First-principles data

Crystal  Symmetry  Theory  ΔE_f [eV atom⁻¹]  experiment
InSb  P4/mmm  PET-OMat-S (machine-learned potential)  0.1  InSb (F-43m): formation enthalpy -7.44 kcal/mol (298 K)